Simulation summary

## Hf4GaSe8 [F-43m]
r2SCAN results
ΔH_f: -1.3 eV atom⁻¹

## PbCdSe2 [P3m1]
MACE-MPA-0 (machine-learned potential) results
lowest ω_opt(Γ) (< 0 if imaginary): 13.37 cm^-1

## Hf6WSi [Pm-3]
PET-OMAD-S (machine-learned potential) results
incompressibility: 120 GPa

## CaYPt2Ga [Imm2]
MACE-MPA-0 (machine-learned potential) results
lowest ω_opt(Γ) (< 0 if imaginary): 76.74 cm^-1

## Rh5Co [P-3m1], +1% (0001) biaxial strain
HSE06 results
DOS near E_F (about ±0.2 eV): 0.733 states/eV per atom
spin polarization near E_F: -11.57 %
highest spin moment of any atom: 2.332 Bohr magnetons

## In2PbZrO6 [R3], in the Sc2PbZrO6 lattice
r2SCAN results
mean nearest-neighbour (NN) spacing: 2.112 Å
avg. NN distance at the In site (6 neighbors): 2.159 Å

## Fe6CoNi [P-6m2]
MACE-MPA-0 (machine-learned potential) results
lowest ω_opt(Γ) (< 0 if imaginary): 31.98 cm^-1

## Sr2Co4CuSb3 [P-4m2]
r2SCAN results
magnetic moment per atom: 0.5 Bohr magnetons per atom

## Y3Ir [Cmcm]
MACE-MPA-0 (machine-learned potential) results
remark: without LO-TO splitting
ω_max(Γ): 164 cm^-1

## Ti2PdNi3Al2 [P3m1], +2% [1-100] uniaxial strain
PBEsol results
average volume per atom: 14 Å³/atom

## Na2YSbTe4 [P2/m]
HSE06 results
remark: doubtful
m_e*: 0.19 m0

## YbSbO4 [I4_1/amd]
HSE06 results
average volume per atom: 14 Å³/atom

## antifluorite Mg2Ge [Fm-3m], +2% [001] uniaxial strain
HSE06 results
average volume per atom: 22 Å³/atom

## Fe3Mn2Pt4Ni3 [P2/m]
PBEsol results
remark: not the ground state
calculated band-gap energy: 0.0 eV

## Hf2NbVN4 [Cm]
HSEsol results
calculated band-gap energy: 0.0 eV

## Ti3SnO8 [P2]
GLLB-SC results
remark: doubtful
hole effective mass (harmonic mean over directions): 1.591 m0

## Ti2Pt2Se7Te [P3m1]
r²SCAN+rVV10 results
remark: doubtful: it includes the strain energy of another functional's geometry
ΔH_f: -0.8 eV atom⁻¹

## ordered ScTe0.75Se0.25 [Cmmm], +1.2% [100] uniaxial strain
r2SCAN results
average volume per atom: 24 Å³/atom

## Al7N3As3Sb [Imm2]
PBEsol results
DOS near E_F (about ±0.4 eV): 0.133 states/eV per atom

## SnGe2SeTe2 [Cm], ε = +1.5% along [010], all other strain components zero
r2SCAN results
remark: doubtful
largest Ge–ligand distance in the first coordination shell: 3.555 Å

## Na2AuCuSe2 [C2/m]
PET-OMAD-S+D3(BJ) (machine-learned potential) results
lowest ω_opt(Γ) (< 0 if imaginary): -26.51 cm^-1

## LaIrPd [Imma], +4.5% (001) biaxial strain
PBEsol results
average volume per atom: 19 Å³/atom

## Cd2La3YO8 [Amm2]
WC results
remark: doubtful: it includes the strain energy of another functional's geometry
ΔH_f: -2.6 eV atom⁻¹

## UIrPb2 [Immm]
LDA (VWN) results
magnetic moment per atom: 0.4 Bohr magnetons per atom

## hexagonal LiO [P63/mmc], -1.5% uniaxial strain along [1-100]
DD-r²SCANH results
absorption edge at α = 10 μm⁻¹: 7.482 eV
589 nm reflectivity: 4.942 %
RI at 589 nm: 1.572
optical constant k at λ = 589 nm: 0.000
RI at 193 nm: 1.748
optical constant k at λ = 193 nm: 0.001

## RbMnSe2 [I-4m2]
SCAN results
average volume per atom: 28 Å³/atom

## CdI2-type HfS2
HSE06+D3 results
average volume per atom: 23 Å³/atom

## InGaAlS3 [Cm]
r²SCAN+D3(BJ) results
ΔH_f: -0.8 eV atom⁻¹

## Pd3FePt4 [P4/mmm]
r2SCAN results
average volume per atom: 15 Å³/atom

## Mn2Al2Si [P-3m1]
PBEsol results
DOS near E_F (about ±0.2 eV): 0.628 states/eV per atom
spin polarization near E_F: 11.25 %
G_VRH: 65.56 GPa
isotropic Young's modulus in the Voigt–Reuss–Hill (VRH) scheme: 170.0 GPa
stiffness matrix element C11: 242.4 GPa
stiffness matrix element C12: 149.0 GPa

## Sc2AuGa3 [P3m1]
PBEsol results
lattice parameter along the a axis: 4.312 Å
c lattice constant: 6.652 Å
density: 7.691 g/cm³
mean nearest-neighbour (NN) spacing: 2.647 Å

## Sr2MgSn3 [Cm]
PET-OMat-S (machine-learned potential) results
lowest ω_opt(Γ) (< 0 if imaginary): 61.92 cm^-1